First-principles data

Within HSE06 hybrid DFT, a 2D sheet of ordered AlSe$_{0.5}$S$_{0.5}$ (two layers, parallel, Se over Al) (remark: doubtful) is found to have an ionization potential of 6.39 eV. Within HSE06 hybrid DFT, a 2D sheet of PtSSe (two layers, turned 180°, Se over Se) (remark: doubtful) is found to have an ionization potential of 6.40 eV. Within SCAN, a 2D sheet of ordered In$_{0.5}$Ga$_{0.5}$Te (two layers, turned 180°, Te over Te) (remark: doubtful) is found to have an ionization potential of 5.43 eV. A sheet of InTe (two layers, turned 180°, Te over In) was studied in PBE+D3, where its ionization potential equals 5.05 eV. Within DFT (PBEsol), a sheet of PbBr2 (two layers, parallel, Br over a deeper Br) is found to have an ionization potential of 6.90 eV. A 2D sheet of PbI$_{2}$ (two layers, parallel, I over a deeper I) was studied in PBE+D3(BJ), where its ionization potential equals 6.24 eV. Within PBE+D3(BJ), a 2D sheet of BiSbSe$_{3}$ (two layers, turned 180°, Se over Sb) (remark: doubtful) is found to have an ionization potential of 5.34 eV. Within PBE+D3(BJ), a sheet of Bi2S3 (two layers, parallel, S over S) is found to have an ionization potential of 6.27 eV. A 2D sheet of SnS$_{2}$ (two layers, turned 180°, S over Sn) was studied in HSE06@PBE, where its ionization potential equals 7.29 eV. Within DFT-LDA, a sheet of AsSbSe2Te (two layers, parallel, Se over Se) (remark: doubtful) is found to have an ionization potential of 5.36 eV. Within LDA+SOC, a sheet of SiSSe (two layers, turned 180°, Se over Si) (remark: doubtful) is found to have an ionization potential of 5.99 eV. Within r2SCAN+rVV10, a 2D sheet of InSe (two layers, parallel, Se over Se) is found to have an ionization potential of 6.05 eV. A 2D sheet of PbSe was studied in DFT-LDA (remark: doubtful), where its ionization potential equals 6.48 eV. Within RPBE, a 2D sheet of WSeTe (remark: doubtful) is found to have an ionization potential of 4.42 eV. A sheet of GaTe (two layers, turned 180°, Te over a hollow) was studied in DFT-LDA, where its ionization potential equals 5.05 eV. A 2D sheet of MoSeTe (two layers, turned 180°, Te over Se) was studied in PBE+D3(BJ) (remark: doubtful), where its ionization potential equals 5.47 eV. A 2D sheet of PtSe$_{2}$ was studied in HSE06 hybrid DFT, where its ionization potential equals 6.12 eV. A 2D sheet of GeBrI was studied in rev-vdW-DF2 (remark: doubtful), where its ionization potential equals 6.60 eV. Within r2SCAN+D4, a sheet of InGaS2 (two layers, turned 180°, S over Ga) (remark: doubtful) is found to have an ionization potential of 5.99 eV. A 2D sheet of PbBi$_{2}$Te$_{4}$ (two layers, turned 180°, Te over a deeper Te) was studied in r2SCAN+rVV10 (remark: doubtful), where its ionization potential equals 5.20 eV. A 2D sheet of ordered In$_{0.5}$Ga$_{0.5}$Se$_{0.5}$Te$_{0.5}$ (two layers, turned 180°, Te over In) was studied in PBE+D3(BJ) (remark: doubtful), where its ionization potential equals 5.64 eV. Within DFT-LDA, a sheet of BiSbS3 is found to have an ionization potential of 6.15 eV. Within HSEsol, a sheet of MoSTe (two layers, turned 180°, S over a hollow) (remark: doubtful) is found to have an ionization potential of 3.70 eV. A 2D sheet of MoTe$_{2}$ (two layers, turned 180°, Te over Mo) was studied in rev-vdW-DF2, where its ionization potential equals 5.03 eV.